CCSD(T)//PBE0-D3(BJ) gives the gas-phase reaction CoCp2 + H2 → CoCpH + CpH (remark: not checked against measurements; the saddle lies below the separated products; a ground state's spin is unsure; a large T1 diagnostic; the products need a change of spin; oxidative addition wasn't searched) an activation enthalpy at 298 K (one step, from separated reactants) of 159.4 kJ/mol.